Calculated properties

Q: What does r²SCAN on r²SCAN+rVV10 geometries give for a surface O atom (bonded to Si, and to Mg of the adsorbate; 0.3 Å below the adsorbate-free surface's top heavy atom) beside the adsorbed product of the step Mg-O-H* + Hf(NMe2)4 → Mg-O-Hf(NMe2)3* + HNMe2 (earlier: MgCp2 binds at O-H and loses Cp as CpH, then H2O replaces the grafted group's Cp with OH, releasing CpH) on hydroxylated α-cristobalite SiO2(101) (single silanols, 4.9 OH/nm²) (θ = 0.61 nm⁻²) (remark: the product may have lower forms)?
A: The Bader charge on O in the ground state is -1.60 e and the Bader charge on O in the core-hole state, including the charge of the hole is -0.86 e.